DFT results

monoclinic Pd3AgBi [P21/m]; r2SCAN; bulk modulus B 131 GPa
CuGaSnSe4 [I-4]; perturbation theory (r2SCAN); ion-clamped dielectric constant passed to AMSET 9.0
tetragonal Ti4Re3Ni [P4/mmm]; r2SCAN; rms group velocity of electrons at the Fermi energy 4.52 10⁵ m/s; a-axis plasma frequency 4.75 eV; Drude plasma frequency for E ∥ b 4.75 eV; ωp (E ∥ c) 4.29 eV
rhombohedral MgFe2PdO6 [R3], temperature: 300; Boltzmann equation in r2SCAN; r2SCAN average phonon linewidth-to-frequency ratio at room temperature 1.6 %; r2SCAN BTE coherent share of κ_lat at room temperature 2.72 %